Ag3Sn in Fm-3m by r²SCAN → lightness in the CIE L*a*b* color space 84, CIELAB a* 0.00, color parameter b* -1, C* 1